Computed values

Within TM, the (100) surface of ZnSc2 [I4/mmm, No. 139] (9.8 Å film) is found to have a density of electronic states g(E) within roughly 0.2 eV on either side of the Fermi level of 1.320 states/eV per atom.